{"compound": "TiTa2 (110)", "space_group": "I4/mmm, #139", "system": "film thickness 11.6 Å", "method": "PBEsol+SOC", "workfunction [eV]": 4.77}
{"compound": "Mg2Rh5CoB2", "space_group": "P4/mbm, #127", "system": "neutral missing Co atom (v_{Co}), 40-atom simulation cell", "method": "AM05", "density of states within about 0.4 eV of the Fermi energy [states/eV per atom]": 0.604, "DOS spin polarization near EF [%]": -29.69, "net μ_spin per cell [Bohr magnetons]": 8.44, "largest local magnetic moment (spin contribution) [Bohr magnetons]": 2.024}